First-principles data

orthorhombic Hg<sub>2</sub>ZnO<sub>3</sub> (Cmc2<sub>1</sub>, no. 36) by MACE-MPA-0+D3(BJ) (machine-learned potential) => formation energy -0.76 eV per atom
cubic Hf<sub>4</sub>Ag<sub>3</sub>AuCu<sub>16</sub> (P-43m, no. 215) by r²SCAN => formation energy -0.18 eV per atom
orthorhombic GaAl<sub>2</sub>As<sub>2</sub>Sb (Imm2, no. 44) by r²SCAN => formation energy -0.45 eV per atom
tetragonal Nb<sub>4</sub>Ir<sub>5</sub>Zn (P4/mmm, no. 123) by r²SCAN => formation energy -0.53 eV per atom
orthorhombic Ti<sub>2</sub>MoC<sub>3</sub> (Pnma, no. 62) by HSE06 (remark: doubtful: it includes the strain energy of another functional's geometry) => formation energy -0.70 eV per atom
K2CuBrCl6 (I4/mmm) by TM => formation energy -1.06 eV per atom
tetragonal ScZr<sub>4</sub>In<sub>5</sub> (P4/mmm, no. 123) by r2SCAN+D3(BJ) => formation energy -0.49 eV per atom
cubic platinum(II,IV) oxide (Pm-3n, no. 223) by PBEsol => formation energy -0.55 eV per atom [experimental value: Pt3O4 (phase not stated): formation enthalpy -39 kcal/mol (298 K)]
monoclinic Cs<sub>2</sub>TlAs (P2<sub>1</sub>/m, no. 11) by HSE06 => formation energy -0.35 eV per atom
tetragonal RuCo<sub>2</sub>AlC (P4/mmm, no. 123) by HSE06 (remark: doubtful: it includes the strain energy of another functional's geometry) => formation energy -0.17 eV per atom
orthorhombic CoPd<sub>3</sub>Zr<sub>2</sub>Si<sub>4</sub> (C222, no. 21) by AM05 (remark: doubtful: it includes the strain energy of another functional's geometry) => formation energy -0.87 eV per atom
Rh2Co (P-3m1) by HSE06 (remark: doubtful: it includes the strain energy of another functional's geometry) => formation energy -0.05 eV per atom
rhombohedral magnesium cyanamide (R-3m, no. 166) by SCAN+rVV10 (remark: doubtful: it includes the strain energy of another functional's geometry) => formation energy -0.85 eV per atom [experimental value: formation enthalpy -60.3 kcal/mol (298 K)]
Ga5P3Sb2 (Imm2) by r2SCAN-L (remark: doubtful: it includes the strain energy of another functional's geometry) => formation energy -0.34 eV per atom
rhombohedral PtAgCu<sub>5</sub>Al (R3m, no. 160) by PBEsol => formation energy -0.08 eV per atom
orthorhombic FrZnI<sub>3</sub> (Cmc2<sub>1</sub>, no. 36) by mBEEF (remark: doubtful: it includes the strain energy of another functional's geometry) => formation energy -1.22 eV per atom